When FeSi-type ZrSb is calculated with HSE03, the density of states N(E) averaged over approximately E_F ± 0.2 eV is 0.354 states/eV per atom, the shear modulus (VRH average) is 66.38 GPa, the Young's modulus E in the Hill approximation is 166.8 GPa, the C11 is 227.6 GPa, the C12 is 57.42 GPa and the C44 is 56.18 GPa.
We ran r2SCAN meta-GGA on TiNbCo3Al3 (space group Pmm2, No. 25) (keeping the TiNbRu3Al3 lattice) and found that its density of states N(E) averaged over approximately E_F ± 0.2 eV is 0.664 states/eV per atom, its spin polarization ratio near the Fermi energy is -7.58 % and its maximum spin magnetic moment on a single atom is 1.737 μ_B.
We ran PET-OMat-S (machine-learned potential) on Ti3Ag3Au (space group Cmmm, No. 65) (-2.4% biaxial strain in (010), no Poisson relaxation) and found that its energy difference ΔE with respect to the unstrained lattice is 17.28 meV per atom and its mean in-plane stress σ_∥ (positive = tensile) is -7.091 GPa.
When Zr2TiS6 (space group P-31m) (P-31m order with 67% unlike pairs) is calculated with r2SCAN+rVV10, the cell parameter a is 6.223 Å, the c is 5.813 Å, the ρ is 3.600 g/cm3 and the average nearest-neighbor distance is 2.474 Å.
When TaRuCo2 (space group P4/mmm) (+2.4% uniaxial strain along [100]) is calculated with BEEF-vdW, the calculated energy band gap is 0.0 eV.
When Ta4VMn5 (space group P4/mmm, No. 123) (biaxially strained by +1% in the (001) plane) is calculated with TM, the density of states N(E) averaged over approximately E_F ± 0.2 eV is 0.285 states/eV per atom.
When a sheet of Sb4SSeTe4 (+2% uniaxial strain along a shortest lattice vector) is calculated with r2SCAN meta-GGA, the directional harmonic mean hole mass ⟨1/m_h*⟩⁻¹ is 0.314 mₑ, the energy difference ΔE with respect to the unstrained lattice is 1.998 meV per atom and the σ_2D (uniaxial, tensile positive) is 0.931 N/m.
When Ta3Fe5 (space group Cmmm, No. 65) is calculated with GGA-PBEsol, the magnetic moment per atom is 0.4 μB per atom.
When Ta2Pd4Ag3 (space group C2/m, No. 12) is calculated with DFT-LDA, the density of states N(E) averaged over approximately E_F ± 0.2 eV is 0.336 states/eV per atom.
Experiment gives unstrained InS (orthorhombic, Pnnm) an electron mass of 0.4 m_e. When InS (space group Pnnm) (+1% uniaxial strain along [001]) is calculated with r2SCAN meta-GGA, the m_e* is 0.37 mₑ.
We ran MS1 on CoAl2SO8 (space group Cmmm, No. 65) (remark: doubtful: it includes the strain energy of another functional's geometry) and found that its E_f is -1.8 eV atom⁻¹.
We ran GGA-PBEsol on LaYO3 (space group Imma, No. 74) and found that its m_e* is 0.71 mₑ.